First-principles data

formula, theory, remark, binding energy (positive if they attract) (between neutral defects) [eV]
Y_Mo–V_S complex in free-standing monolayer 2H-MoS₂, r²SCAN+rVV10, not checked against measurements, 0.74